Neutral antisite Sb on the Hf sublattice in hexagonal La3HfSb5 (P6_3/mcm) (supercell size: 36 atoms) was studied in MS0, where its electronic density of states near the Fermi level (within about 0.4 eV) equals 0.319 states/eV per atom.
monoclinic Hf2CoAu (P2_1/m) was studied in DFT-LDA, where its electronic density of states near the Fermi level (within about 0.2 eV) equals 0.579 states/eV per atom.
Within vdW-DF2, a two-dimensional (2D) nanosheet of rhombohedral La2SeF2Cl2 (R-3m) (thickness of 2 layers) is found to have a calculated minimum direct band gap of 2.357 eV.
The (101) surface of Ti3Fe2Ga (P4/mmm) (8.3 Å film) was studied in r2SCAN meta-GGA, where its workfunction equals 3.76 eV.
orthorhombic CoPd2Pt2Ni4 (Imm2) was studied in r2SCAN meta-GGA, where its volume equals 12.9 Å³ per atom.
rhombohedral YTi2Ni9 (R-3m) was studied in r2SCAN meta-GGA, where its D_calc equals 7.817 g/cm^3, its ⟨dNN⟩ equals 2.435 Å, its a-axis lattice constant equals 4.758 Å, its c-axis lattice parameter equals 23.17 Å and its average nearest-neighbor distance around Ti (CN = 16) equals 2.819 Å.
Within HSE06 hybrid DFT, monoclinic Mg3Zn2 (C2/m) is found to have an electronic density of states near the Fermi level (within about 0.4 eV) of 0.265 states/eV per atom.
A (100)-oriented surface of orthorhombic titanium monosilicide (TiSi) (Cmmm) (5.4 Å thick film) was studied in rVV10, where its electronic density of states near the Fermi level (within about 0.2 eV) equals 0.984 states/eV per atom.